First-principles data

β-zinc pyrovanadate (C2/m, No. 12), under 3 GPa by DFT (LDA) -> electron effective mass 1.26 m_0